| Compound | System | Functional | Remark | Result |
|---|---|---|---|---|
| (111)-oriented germanium in which every top surface atom carries one H atom | etch step Cl2(g) → Cl (on a further Ge) + Cl (on the site's neighbour Ge), with the surface's Ge-Ge and Ge-Ge parted, and Ge-H formed (the first reaction of Cl2 near the Ge-Ge back bond of (*Ge)3GeH), cell area 1.25 nm² | HSE06-D3(BJ)//r²SCAN+rVV10 | its electronic state is in doubt; its k-points omit Γ, so the gap may be too wide | calculated electronic gap of the thin slab model at the TS geometry, counting surface states 0.01 eV |
| lone Si ad-atom on Al(110) | - | transition-state theory on PBEsol with r²SCAN+rVV10's prefactor | the same calculation in r2SCAN+rVV10 missed its lab check on barriers; the prefactor is assumed, and may be tenfold off | Γ_ex per path for adatom exchange with a surface atom at 25 °C 0.035 s⁻¹; Γ_ex per path for adatom exchange with a surface atom at 100 °C 24 s⁻¹; Γ_ex per path for adatom exchange with a surface atom at 250 °C 40000 s⁻¹; Γ_ex per path for adatom exchange with a surface atom at 400 °C 2.4e+06 s⁻¹ |
| Si vacancy with 3 added H atoms near the Si3N4/Si(001) interface | d_int = 1.2 Å (in Si, from interface #1) | HSE06 | one site in one model | net magnetic moment (spin only) in charge state 0 1 μB; highest Hirshfeld atomic spin density, on Si, q = 0 0.49 μB |
| V_O with NH added near the interface between amorphous Al2O3 and β-Ga2O3(-201) | a-Al2O3 side of interface 1, d = 1.1 Å | r²SCAN | one site in one model; a lower structure may be missing; not checked against measurements | passivation reaction energy (negative if exothermic) exchanging atoms with N2 molecules and H2 molecules (Fermi level at mid-gap of β-Ga2O3) -1.51 eV; passivation reaction energy (negative if exothermic) from NH3, releasing H2 (Fermi level at mid-gap of β-Ga2O3) -0.52 eV |